{"formula": "OH-terminated α-cristobalite SiO2(101) bearing 4.9 single Si–OH groups per square nanometer", "case": "C atom (in C2H5Cl3Mo; bonded to 3 H and C) of the adsorbed product of the step O-MoCl4* + BEt3 → O-MoEtCl3* + BEt2Cl (earlier: MoCl5 binds at O-H and loses Cl as HCl), θ = 0.61 nm⁻²", "xc": "HSE06 ΔSCF on r²SCAN+rVV10 geometries", "remark": "its lab check passed, but had no case like this; the product may have lower forms", "C 1s core-electron binding energy (CEBE) from the adsorbate-free substrate's vacuum level on a scale anchored to one measured line [eV]": 290.59}